Crystal; Space group; System; Functional; Shortest P-N distance [Å]; Distance of P from the nearest ideal N site (a vacated one) [Å]; Length of P's hop [Å]
MoN; Pnma; P migration by the interstitial mechanism, at rest P takes a site of N and pushes that atom out, at the highest saddle for diffusion within the (100) plane, P next to 1 N, host N displaced off the lattice sites; DFT-r2SCAN; 1.60; 0.98; 1.74